Task: estimate the WC result for a (001) slab of Au8AgIn2 (Immm) (11.8-Å-thick slab).
Answer: calculated band gap 0.00 eV

Q: What does HSE06 give for a (11-20) slab of Fe2CoNi3 (P-3m1) (3.7-Å-thick slab)?
A: The calculated band gap is 0.00 eV.